{"compound": "KCuO₂", "space_group": "Cmcm, No. 63", "system": "(100) slab, d_slab = 4.5 Å", "method": "HSE06", "ionization energy [eV]": 4.55}
{"compound": "MoP", "space_group": "P3m1, No. 156", "system": "hafnium replacing molybdenum, 1 in every 18 substituted", "method": "PBEsol", "substitution energy [eV]": -0.61}